First-principles data

Ni8As2P [C2/m, no. 12] / HSE06 (remark: doubtful: it includes the strain energy of another functional's geometry) / formation energy: -0.33 eV per atom
CaLiGa3 [I-4m2] / LDA / formation energy: -0.46 eV per atom
KBi2NbS6 [C2/m, no. 12] / PBEsol / formation energy: -0.67 eV per atom
ScIn2AlGaN5 [Cm, no. 8] / r2SCAN / formation energy: -0.81 eV per atom
Ag3CuSe2 [Ibam, no. 72] / r2SCAN / formation energy: -0.10 eV per atom
Ag2TeBr6 [R-3], R-3 order with 33% unlike pairs / SevenNet-l3i5 (machine-learned potential) (remark: doubtful: it includes the strain energy of another functional's geometry) / formation energy: -0.29 eV per atom
Mg2Co2Ga3 [C2/m, no. 12] / LDA (remark: doubtful: it includes the strain energy of another functional's geometry) / formation energy: -0.28 eV per atom
V2Pd2GeSi [Pmc2_1, no. 26] / AM05 (remark: doubtful: it includes the strain energy of another functional's geometry) / formation energy: -0.46 eV per atom